{"compound": "YSc₄GaN₆", "space_group": "P2/m, #10", "system": "oxygen at the nitrogen position (site 4 of 4), 1 in 12", "method": "DFT-r2SCAN", "lattice constant a [Å]": 5.565, "lattice constant b [Å]": 3.200, "lattice constant c [Å]": 7.897, "mean distance from the doped site to its 6 nearest neighbours [Å]": 2.295, "change in volume per atom [%]": -0.199}
{"compound": "Zn₁₁CdS₂Se₁₀", "space_group": "R3, #146", "system": "far pair", "method": "DFT-HSE06", "lattice constant a [Å]": 13.93, "lattice constant c [Å]": 19.77, "shortest distance between the two Cd atoms [Å]": 6.475}